PBE0-D3(BJ)//ωB97X-D3(BJ) predicts that the gas-phase ion-pair formation e⁻ + RuS2 → RuS⁺ + S⁻ + e⁻ (remark: not checked against measurements; a ground state's spin is unsure) has a thermochemical threshold Eth(0 K) of 9.78 eV. RPBE gives the exchange of a solute Hf atom with a neighboring Ru vacancy in hexagonal Ru (P6_3/mmc, hexagonal) (jump vector (1, 1, 0) in fractional coordinates, jump length 2.7 Å) (remark: not checked against measurements) an energy barrier Eb of 0.98 eV. r²SCAN gives O diffusing interstitially in Si (path: the lowest for long-range travel, charge 0) (remark: a doubtful electronic state; a loosely converged saddle; this method missed its lab check) a diffusion barrier for the most favourable orientation under uniaxial [110] loading, strain -1% of 2.496 eV. r2SCAN+rVV10//rev-vdW-DF2 gives Ir(C2H4)2(a) → Ir(C2H4)(a) + C2H4(a) on the iridium (111) surface (remark: the same calculation in rev-vdW-DF2 missed its lab check) an energy barrier for the surface reaction from the adsorbed initial state of 0.28 eV. transition-state theory on optB88-vdW//r2SCAN+rVV10 predicts that the reaction [C4H9O3P]H* + HfCp(NMe2)3 → [C4H9O3P]Hf(C5H5)(NMe2)2* + HNMe2 (HfCp(NMe2)3 = (cyclopentadienyl)tris(dimethylamido)hafnium) at a full inhibitor layer of butylphosphonic acid (bound by BuPO3H2 + OH* → PC4H10O3* + H2O; 3.4 per nm²), less one molecule per cell, on amorphous SiO2 surface with an OH density of 4.1 nm⁻² (cell footprint 1.45 nm², gas pressure set to 10 Pa) (remark: not checked against measurements; an upper limit; one patch of a glass that a learned potential made; the slab has a lower form; with estimated vibrations) has a log10 of the reaction probability per surface collision at 250 °C of 0.0. RPBE//r2SCAN+rVV10 predicts that the etch step *NbCl2 + *Cl → NbCl3(g) (the Nb is an adatom, and takes Cl from the terrace) on Nb(110) bearing 3.3 terrace Cl per nm² (surface area of 1.23 nm² per cell) (remark: not checked against measurements) has a forward activation energy of 0.43 eV and a reverse activation barrier relative to the adsorbed products of 0.07 eV. r²SCAN predicts that the Va(O)–Va(Zn) center in monoclinic ZnGaInO4 (P2/m, monoclinic) (Ga and Zn ordered in rows, charge 0, on the O site with 2 Ga at 1.88 to 2.15 Å and 2 Zn at 1.97 Å, atom: O with 2 Ga at 1.83 Å and 1 Zn at 2.14 Å, 2.1 Å from the defect) has a net Bader charge on O in the ground state of -1.27 e and a change in O Bader charge relative to the perfect crystal of 0.03 e. optB88-vdW//rev-vdW-DF2 gives the reaction SiI2N(C(CH3)(NCH3))(CH3)* → Me-amd* + SiI2* on Si-terminated MnP-type RhSi(011) (axes b < a < c) (Me-amd: N,N'-dimethylacetamidinate) (remark: not checked against measurements) a reaction energy E_rxn, non-interacting separate adsorbates of -0.28 eV. r2SCAN+rVV10 gives initially bare RuAl(110), after adsorbing 1.0 S per nm² (1.00 nm² cell) (remark: r2SCAN+rVV10's magnetism here may be an artefact) a nbb,broken per simulation cell of 0.0. r²SCAN predicts that adsorbed atomic W on the W(110) surface (bcc phase) (unreconstructed surface, larger 126-site supercell) (remark: not checked against measurements) has a formation energy relative to the bulk of 1.39 eV. GGA-PBEsol predicts that a Sn(Cu) center in θ-Al2Cu (remark: not checked against measurements) has a change in defect formation energy at -1.5% volumetric strain under hydrostatic deformation of 200 meV, a change in defect formation energy at +1.5% volumetric strain under hydrostatic deformation of -193 meV, a change in defect formation energy at -2% biaxial strain in the (001) plane of 305 meV, a change in defect formation energy at +2% biaxial strain in the (001) plane of -211 meV, a ΔEf at -1% strain under uniaxial stress along [100] of 44 meV and a ΔEf at +1% strain under uniaxial stress along [100] of -31 meV. harmonic transition-state theory on RPBE//rev-vdW-DF2 gives CHC(O)CCHCHC(a) → CCHCHCCO(a) + CH(a) on the rhodium (211) surface a 200 °C forward rate constant, log10(k/s⁻¹) of 6.5, a 300 °C forward rate constant, log10(k/s⁻¹) of 7.7, a 400 °C forward rate constant, log10(k/s⁻¹) of 8.7 and a log₁₀(k_−1/s⁻¹), reverse step, per site with θ = 1 for each reacting adsorbate, T = 300 °C of 2.6.